Calculated properties

formula & symmetry & system & functional & remark & result \\
\hline
KMnTe2 & I-4m2 & - & PBEsol & - & net magnetization 1.00 μ_B/atom \\
FeCo3Ga2 & P4/mmm & - & HSE06 & - & average DOS within approximately ±0.4 eV of the Fermi level 0.269 states/eV per atom; spin polarization near E$_F$ -7.45 %; highest spin magnetic moment among all atomic sites 3.239 μ_B \\
PtTa2Te3Se3 & Cm & - & optPBE-vdW & doubtful: it includes the strain energy of another functional's geometry & E$_{form}$ -0.47 eV per atom \\
Fe$_3$Al$_2$B$_2$ (110) & Cmmm & 5.7 Å thin film & r²SCAN & - & average DOS within approximately ±0.2 eV of the Fermi level 0.463 states/eV per atom; spin polarization near E$_F$ -6.75 %; highest spin magnetic moment among all atomic sites 2.518 μ_B \\
Au$_2$Cu$_2$SnBi & I4mm & - & HSE06 & - & average DOS within approximately ±0.2 eV of the Fermi level 0.261 states/eV per atom \\
MnSn & P6/mmm & - & optB86b-vdW & - & net magnetization 1.12 μ_B/atom \\
Nb$_4$AuSiC$_2$ & P-6m2 & - & MACE-MPA-0 (machine-learned potential) & without LO-TO splitting & ω$_{max}$(Γ) 487 cm^-1 \\
YTaN$_2$O & Pmc2$_1$ & - & r2SCAN+D3(BJ) & doubtful: it includes the strain energy of another functional's geometry & E$_{form}$ -2.25 eV per atom \\
FeCoSn$_4$ (100) & I422 & 12.6 Å thin film & PBEsol & - & net magnetization 0.31 μ_B/atom \\
RbBi$_2$Br$_7$ & P-1 & - & HISS & - & computed band-gap energy 4.03 eV \\
uraninite (UO$_2$) & - & neutral uranium vacancy ($\mathrm{V_{U}}$), 24-atom supercell & r²SCAN & - & total spin magnetic moment of the cell 10 μ_B; highest spin magnetic moment among all atomic sites 1.613 μ_B \\
paraelectric SbSI & Pnma & neutral I vacancy, 24-atom cell, from the pure elements & HSE06+D3(BJ) & doubtful: it includes the strain energy of another functional's geometry & E$_f$ 2.78 eV \\
ordered GaP$_{0.6}$As$_{0.4}$ (100) & Imm2 & 3.9 Å thin film & r²SCAN & - & surface energy σ 0.65 J/m^2 \\
Ta$_6$VRu & I4/mmm & vanadium-site tin ($\mathrm{Sn_{V}}$), 1/4 substitution & r²SCAN & - & average DOS within approximately ±0.4 eV of the Fermi level 0.844 states/eV per atom \\
TlCdInBr$_6$ (11-20) & P312 & 10.5 Å thin film & SG4 & - & valence band maximum below the vacuum level 6.81 eV \\
HfV$_2$Ga$_4$ & I4/mmm & - & r2SCAN+D3(BJ)-ATM & - & average DOS within approximately ±0.4 eV of the Fermi level 0.425 states/eV per atom \\
M-type LuTaO4 & C2/c & Y substituting for Lu, 1 in 4 & r2SCAN+D3(BJ) & - & energy of substitution -0.22 eV \\
Sr$_2$PbSnO$_6$ (010) & P2$_1$/c & 11.8 Å thin film & PBEsol+D3(BJ) & - & EA 5.13 eV \\
CrZrTaC3 & Imm2 & (010) surface, 4.5 Å film & HSE06 & - & average DOS within approximately ±0.2 eV of the Fermi level 0.091 states/eV per atom; spin polarization near E$_F$ 34.88 %; highest spin magnetic moment among all atomic sites 2.644 μ_B \\
Ca$_2$Zn$_7$In & P-4m2 & zinc-site nickel ($\mathrm{Ni_{Zn}}$) (site 3 of 5), Ni doping level: 7.14% & HSE06 & - & average DOS within approximately ±0.4 eV of the Fermi level 0.400 states/eV per atom \\
HfPt$_4$S$_4$Se$_6$ & Cm & ultrathin sheet, layer number N = 1 & r2SCAN+D3(BJ) & - & E$_{form}$ -0.58 eV per atom \\
ordered CdSe$_{0.8}$Te$_{0.2}$ & I-4 & - & bond-order (force field) & - & isotropic shear modulus μ (Hill approximation) 17.06 GPa; VRH Young's modulus 45.62 GPa; c$_{11}$ 65.54 GPa; c$_{12}$ 33.05 GPa; c$_{13}$ 40.08 GPa; c$_{33}$ 61.91 GPa \\
β-Sr2SiO4 & P21/c & K substituting for Sr (8-fold site), 1 in 8 & r²SCAN & - & cell parameter a 5.720 Å; b-axis length 7.144 Å; unit-cell edge length c 11.14 Å; doped-site bond distance d$_{avg}$, averaged over the 8 nearest neighbours 2.723 Å; atomic volume change ΔΩ/Ω$_0$ 2.364 % \\
CaMgCu & Pbcm & neutral argon interstitial ($\mathrm{Ar_{i}}$), 24-atom supercell & r²SCAN & - & average DOS within approximately ±0.4 eV of the Fermi level 0.474 states/eV per atom \\